Simulation summary

Q: What does DFT-r2SCAN give for Rh on Ta's site in amorphous TaC (mean over sites) (remark: not checked against measurements; a learned potential made the glass)?
A: The substitution energy with bulk Rh and bulk Ta as reference states is 1.59 eV.

Q: What does BEEF-vdW on rescaled rev-vdW-DF2 geometries give for Ag incorporated at one Si lattice site in the surface plane of NiSi(111) with mixed Ni–Si termination (axes b < a < c) (remark: the same calculation in rev-vdW-DF2 missed its lab check on pure metals)?
A: The formation energy of substitutional Ag on the Si site (referenced to the elemental solids) is 0.59 eV and the solute segregation energy (zero at the corresponding site 4.9 Å deep, negative where this site is more stable) is -1.25 eV.

Q: What does rev-vdW-DF2 give for a single I_Si defect 4.4 Å beneath the Si-terminated (111) surface of C54-TiSi2 (axes a < b < c) (remark: this method missed its lab check on pure metals; the clean surface is partly reconstructed)?
A: The reaction energy for substituting I for Si, consuming HI(g) and yielding ½ H2(g) and Si(s) is 2.40 eV.

Q: What does rev-vdW-DF2 give for the Ta_Ru defect 2.1 Å below the Ru(0001) surface (remark: this method missed its lab check on pure metals)?
A: The formation energy of substitutional Ta on the Ru site (referenced to the elemental solids) is -1.11 eV and the solute segregation energy (zero at the corresponding site 4.2 Å deep, negative where this site is more stable) is -0.48 eV.

Task: estimate the RPBE on rescaled rev-vdW-DF2 geometries result for Sn in place of one Al atom 4.1 Å below the Al/Co-terminated CoAl(110) surface (remark: the same calculation in rev-vdW-DF2 missed its lab check on pure metals).
Answer: E_f(Sn_Al) with μ_Sn from solid α-Sn and μ_Al from solid Al 1.96 eV

Q: What does rev-vdW-DF2 give for B_Ni in δ-Ni2Si(100) (Ni-terminated, 3.8 Å below the surface) (axes b < a < c, B relaxes off the site) (remark: this method missed its lab check on pure metals; the clean slab may be magnetic)?
A: The B_Ni defect formation energy with chemical potentials from gas-phase BH3 minus 3/2 H2 for B and the ferromagnetic elemental solid for Ni is 0.17 eV.

Task: estimate the r²SCAN+rVV10 on rescaled rev-vdW-DF2 geometries result for Si-terminated CoSi2(111) with one Si atom in the surface plane replaced by Sn (remark: the same calculation in rev-vdW-DF2 missed its lab check on pure metals; the thin clean slab is slightly more stable with its upper planes slid).
Answer: E_f(Sn_Si) with μ_Sn from solid α-Sn and μ_Si from solid Si 0.00 eV and solute segregation energy (zero at the corresponding site 6.1 Å deep, negative where this site is more stable) -1.85 eV

Q: What does RPBE on rescaled rev-vdW-DF2 geometries give for the Ru_Rh defect 4.3 Å below the Rh(111) surface (remark: the same calculation in rev-vdW-DF2 missed its lab check on pure metals)?
A: The formation energy of substitutional Ru on the Rh site (referenced to the elemental solids) is 0.03 eV.